KAlS2O8 in P-3, trigonal
functional: r2SCAN meta-GGA
clamped-ion dielectric permittivity ε(∞): 2.36
frequency of the lowest Γ-point optical mode: 100 cm⁻¹
highest phonon frequency at Γ with the non-analytical term correction: 1304 cm⁻¹
lowest IR-active phonon frequency: 100 cm⁻¹
zero-frequency birefringence: 0.090

Ba3As2O8 in R-3m, rhombohedral
functional: r2SCAN meta-GGA
clamped-ion dielectric permittivity ε(∞): 3.29
frequency of the lowest Γ-point optical mode: 50 cm⁻¹
highest phonon frequency at Γ with the non-analytical term correction: 890 cm⁻¹